r2SCAN+rVV10 run on TiZrSe2Te2 in P3m1, #156 finished: density of electronic states g(E) within roughly 0.2 eV on either side of the Fermi level = 0.275 states/eV per atom
LC-ωPBE run on PbVS3 in Cmc21, spins alternating (100) planes (remark: doubtful: it includes the strain energy of another functional's geometry) finished: total energy referenced to the ferromagnetically initialised calculation = -17.24 meV per V atom
LAK run on Al3PAs2 in P-3m1, #164 finished: formation enthalpy = -0.13 eV per atom
r2SCAN run on Nb2HfN in Cmc21, #36 finished: cell volume per atom = 15.6 Å³/atom